DFT results

Ge(100)-(2×1)-H with singly H-terminated dimer atoms, reaction Ge-H* + SiH(NMe2)3 → Ge-SiH(NMe2)2* + HNMe2 (ligand exchange on a hydrogen-ended surface), in-plane supercell area 1.28 nm² / r²SCAN+rVV10 (remark: not checked against measurements; includes a rearrangement after desorption) / overall barrier (largest rise from any state to a later one, desorption included): 0.76 eV
outdiffusion of atomic boron at the aluminum/ruthenium-terminated RuAl(110) surface, 1.3 B nm⁻², initial state: lowest-energy site 2.15–4.3 Å deep, final state: lowest-energy site ≤ 2.15 Å deep / RPBE on rescaled rev-vdW-DF2 geometries (remark: not checked against measurements) / overall barrier (without zero-point energy): 0.94 eV
inward diffusion of O at the W(110) surface, the most weakly bound atom of an adsorbed layer of 10.5 O atoms/nm² (6 per cell), with the others left on the surface, from its most stable site on the surface to that up to 2.15 Å deep / r²SCAN+rVV10 on rescaled rev-vdW-DF2 geometries (remark: not checked against measurements; the saddle leads to a state with another adatom moved) / overall barrier (without zero-point energy): 3.93 eV
amorphous AlOF, ligand transfer F* + SiBr4 → Br* + SiFBr3, which hands Br to a top Al atom (originally bonded to 4 F and 2 O), 1.39 nm² cell / ωB97M-V//r²SCAN+rVV10 (remark: r2SCAN+rVV10 missed its lab check on barriers; a lower path may exist; includes a rearrangement after desorption; one site of one small amorphous model; the barrier may be largely the molecule's release from another site; the starting site has a lower form) / overall barrier (largest rise from any state to a later one, desorption included): 1.34 eV
H diffusion toward the bulk at the Al-terminated Al3Ti(110) surface, H coverage 10.0 nm⁻² (7 per cell), least strongly bound atom, lowest-energy subsurface site at depth ≤ 2.15 Å → lowest-energy site at depth 2.15–5 Å, others stay on the surface / r²SCAN+rVV10 on rescaled rev-vdW-DF2 geometries (remark: not checked against measurements) / overall barrier (without zero-point energy): 1.06 eV
ScF3(100) at its fivefold site, ligand transfer F* + HCOOH → HCOO* + HF, which hands HCOO to a top Sc atom (originally bonded to 5 F), 1.62 nm² slab cell / r²SCAN+rVV10 (remark: this method missed its lab check on barriers; a lower path may exist; the product has a lower form) / overall barrier (largest rise from any state to a later one, desorption included): 1.72 eV
ZnF2(110), ligand transfer F* + BBr3 → Br* + BFBr2, which hands Br to a top Zn atom (originally bonded to 5 F), 1.65 nm² cell / HSE06-D3(BJ)//r²SCAN+rVV10 (remark: r2SCAN+rVV10 missed its lab check on barriers; a higher saddle may lie on the way; a lower path may exist; a more strongly bound state lies off this path; the product has a lower form) / overall barrier (largest rise from any state to a later one, desorption included): 0.89 eV
inward diffusion of S at the Al/Rh-terminated RhAl(110) surface, 1.3 S atoms/nm², from its most stable site on the surface to that 2.15 to 4.3 Å deep / rev-vdW-DF2 (remark: not checked against measurements; the saddle leads to a state with a displaced host atom) / overall barrier (without zero-point energy): 6.21 eV / zero-point correction to the barrier: 0 eV / rate prefactor (300 °C): 3e+12 s⁻¹
outward diffusion of O at the Cu(100) surface, the most weakly bound atom of an adsorbed layer of 5.1 O atoms/nm² (3 per cell), with the others left on the surface, from its most stable site up to 2.15 Å deep to that on the surface / BEEF-vdW on rescaled rev-vdW-DF2 geometries (remark: not checked against measurements) / overall barrier (without zero-point energy): 0.41 eV
inward diffusion of N at the Rh(100) surface, the most weakly bound atom of an adsorbed layer of 5.2 N atoms/nm² (3 per cell), with the others left on the surface, from its most stable site up to 2.15 Å deep to that 2.15 to 4.3 Å deep / BEEF-vdW on rescaled rev-vdW-DF2 geometries (remark: not checked against measurements) / overall barrier (without zero-point energy): 1.82 eV
ZrO2(001) (monoclinic, clean surface), etch step *OH + *OH → *O + H2O(g) (H2O forming from OH and a neighbouring OH; once the site has reacted with 2 HF), A_cell = 1.07 nm² / rev-vdW-DF2//r²SCAN+rVV10 (remark: not checked against measurements; a better way to the gas may need less; the initial surface may have a lower form; the surface is metastable, as it has a lower form) / overall barrier (largest rise from any state to a later one, desorption included): 2.10 eV
F diffusion toward the bulk at the Sc-terminated ScSi(010) surface, axes c < a < b, the most weakly bound atom of an adsorbed layer of 10.3 F atoms/nm² (6 per cell), with the others left on the surface, from its most stable site up to 2.15 Å deep to that 2.15 to 4.3 Å deep / BEEF-vdW on rescaled rev-vdW-DF2 geometries (remark: not checked against measurements; metastable, as a structure with another adatom moved lies lower; a whole plane shifted sideways, so it may depend on the slab's size; a lower minimum on the outer side makes the barrier from there higher; the saddle leads to a state with a displaced host atom; the saddle leads to a state with another adatom moved) / overall barrier (without zero-point energy): 1.30 eV
amorphous-state HfOF2, ligand transfer F* + BCl3 → Cl* + BFCl2, which hands Cl to a top Hf atom (originally bonded to 6 F), 1.39 nm² slab cell / rev-vdW-DF2//r²SCAN+rVV10 (remark: r2SCAN+rVV10 missed its lab check on barriers; a lower path may exist; a more strongly bound state lies off this path; one site of one small amorphous model; the barrier may be largely the molecule's release from another site) / overall barrier (largest rise from any state to a later one, desorption included): 0.42 eV
migration of the N atom from a deeper site toward the Si-terminated (011) surface of IrSi, cell convention b < a < c, the least tightly bound atom in a 5.1 N/nm² overlayer (4 per cell), the others kept adsorbed, most stable site with 2.15 Å ≤ d ≤ 4.3 Å → most stable site with d ≤ 2.15 Å, d the depth / BEEF-vdW on rescaled rev-vdW-DF2 geometries (remark: not checked against measurements; the layer reconstructs the surface, and other reconstructions may be lower; a whole plane shifted sideways, so it may depend on the slab's size) / overall barrier (without zero-point energy): 1.84 eV
α-AlF3(11-20), ligand transfer F* + Al(CH3)3 → CH3* + AlF(CH3)2, which hands CH3 to a top Al atom (originally bonded to 5 F), 1.39 nm² cell / HSE06-D3(BJ)//r²SCAN+rVV10 (remark: r2SCAN+rVV10 missed its lab check on barriers; a higher saddle may lie on the way; a more strongly bound state lies off this path) / overall barrier (largest rise from any state to a later one, desorption included): 1.77 eV
outdiffusion of atomic oxygen at the nickel/silicon-terminated NiSi(010) surface, cell convention b < a < c, the least tightly bound atom in a 10.4 O/nm² overlayer (6 per cell), the others kept adsorbed, most stable site with 2.15 Å ≤ d ≤ 4.3 Å → most stable site with d ≤ 2.15 Å, d the depth / BEEF-vdW on rescaled rev-vdW-DF2 geometries (remark: not checked against measurements) / overall barrier (without zero-point energy): 0.27 eV
outward diffusion of N at the Si-terminated C49-TiSi2(021) surface, axes a < c < b, 1.2 N atoms/nm², from its most stable site 2.37 to 4.73 Å deep to that up to 2.37 Å deep / BEEF-vdW on rescaled rev-vdW-DF2 geometries (remark: not checked against measurements; the real surface would probably be partly covered by its own adatoms) / overall barrier (without zero-point energy): 1.03 eV
inward hopping of O at the Ru (10-11) facet, O coverage 15.1 nm⁻² (10 per cell), least strongly bound atom, lowest-energy subsurface site at depth ≤ 2.15 Å → lowest-energy site at depth 2.15–4.3 Å, others stay on the surface / BEEF-vdW on rescaled rev-vdW-DF2 geometries (remark: not checked against measurements) / overall barrier (without zero-point energy): 2.16 eV
outward diffusion of H at the Pd(111) surface, the most weakly bound atom of an adsorbed layer of 10.1 H atoms/nm² (6 per cell), with the others left on the surface, from its most stable site up to 2.15 Å deep to that on the surface / RPBE on rescaled rev-vdW-DF2 geometries (remark: not checked against measurements) / overall barrier (without zero-point energy): 0.02 eV
migration of the O atom from a deeper site toward the Si-terminated (10-12) surface of NbSi2, from the preferred subsurface site in the top 2.15 Å to the preferred adsorption site, at 1.0 O atoms per nm² / rev-vdW-DF2 (remark: not checked against measurements; the saddle leads to a state with a displaced host atom) / overall barrier (without zero-point energy): 0.19 eV / zero-point correction to the barrier: -0.01 eV
inward diffusion of C at the ferromagnetic Co(0001) surface, 2.1 C atoms/nm², from its most stable site on the surface to that up to 2.15 Å deep / BEEF-vdW on rescaled rev-vdW-DF2 geometries (remark: the same calculation in rev-vdW-DF2 missed its lab check) / overall barrier (without zero-point energy): 1.12 eV
α-cristobalite SiO2(101) with 4.9 single silanols per nm², reaction O-SiH3* + O → O-SiH2* + OH (hydrogen abstraction by a radical; following O-H* + SiH3(NiPr2) → O-SiH3* + HNiPr2; the grafted Si is bonded to one O of the surface), 1.63 nm² cell / rev-vdW-DF2//r²SCAN+rVV10 (remark: not checked against measurements; no saddle was found) / overall barrier (largest rise from any state to a later one, desorption included): 0.56 eV
migration of the F atom from a deeper site toward the Si-terminated (111) surface of NiSi2, subsurface (up to 2.58 Å deep) → surface, most stable site of each, for the weakest-bound F at 5.9 atoms/nm² (3/cell), others still adsorbed / BEEF-vdW on rescaled rev-vdW-DF2 geometries (remark: not checked against measurements; a whole plane shifted sideways, so it may depend on the slab's size; the saddle leads to a state with another adatom moved) / overall barrier (without zero-point energy): 0.79 eV
inward diffusion of O at the Pt(111) surface, the most weakly bound atom of an adsorbed layer of 10.6 O atoms/nm² (5 per cell), with the others left on the surface, from its most stable site up to 2.15 Å deep to that 2.15 to 4.3 Å deep / r²SCAN+rVV10 on rescaled rev-vdW-DF2 geometries (remark: not checked against measurements; the layer reconstructs the surface, and other reconstructions may be lower; the saddle leads to a state with a displaced host atom) / overall barrier (without zero-point energy): 1.00 eV
(100) facet of LiF, ligand transfer F* + BBr3 → Br* + BFBr2, which hands Br to a top Li atom (originally bonded to 5 F), 1.18 nm² slab cell / rev-vdW-DF2//r²SCAN+rVV10 (remark: r2SCAN+rVV10 missed its lab check on barriers; a lower path may exist; a more strongly bound state lies off this path; the saddle may be that of another motion) / overall barrier (largest rise from any state to a later one, desorption included): 0.45 eV
HfF4(100), ligand transfer F* + CH3COOH → CH3COO* + HF, which hands CH3COO to a top Hf atom (originally bonded to 6 F), 1.52 nm² cell / r²SCAN+rVV10 (remark: this method missed its lab check on barriers; the product has a lower form) / overall barrier (largest rise from any state to a later one, desorption included): 1.66 eV
otherwise clean GaAs(001) with the β2(2×4) reconstruction, reaction PH3(g) + Cl* → PH2* + HCl(g) (exchange with a surface group; the molecule's H atom bonds to the surface group's Cl atom, and the rest of the molecule stays on the surface) at a surface Ga atom at the trench's edge, next to an H-covered As atom, in-plane cell area 2.55 nm² / RPBE//r²SCAN+rVV10 (remark: not checked against measurements; a higher saddle may lie on the way; the barrier may be largely the molecule's release from another site; the path ends above the lowest product, and the step's own rise may be far lower) / overall barrier (largest rise from any state to a later one, desorption included): 1.93 eV
inward diffusion of S at the Mo(111) surface, 1.9 S atoms/nm², from its most stable site on the surface to that 2.15 to 4.3 Å deep / r²SCAN+rVV10 on rescaled rev-vdW-DF2 geometries (remark: not checked against measurements; the saddle leads to a state with a displaced host atom) / overall barrier (without zero-point energy): 6.99 eV